cubic BiNaO₆Ta₂ (Fm-3m, No. 225) by MACE-MPA-0 (machine-learned potential) => mean atomic volume 13 Å³ per atom
Zn2Hg2Se3S (Pm) by r2SCAN => mean atomic volume 25 Å³ per atom
orthorhombic Al₂LaO₆Sc (Imm2, No. 44), biaxially strained by -0.8% in the (001) plane by MACE-MPA-0 (machine-learned potential) => mean atomic volume 10 Å³ per atom
orthorhombic Al₇AsN₃P₃ (Imm2, No. 44) by PBEsol => mean atomic volume 16 Å³ per atom